1. Ag5AuIn2 (C222): PBE (remark: doubtful: it includes the strain energy of another functional's geometry) energy of mixing ΔE_mix (reference states: Au3In and Ag3In, both in space group I4/mmm) -21.46 meV atom⁻¹